Computed values

## clean rutile TiO<sub>2</sub> (110) surface, ordered monolayer of C6H6O (R-OH → RO* + H*, R = phenyl, H* on a surface anion), packing density 3.49 molecules/nm², 2 per supercell
rev-vdW-DF2 results
remark: this kind of calculation missed its lab check; sensitive to the slab's thickness; such tilts were far too large
mean tilt of the tails from the surface normal: 32 degrees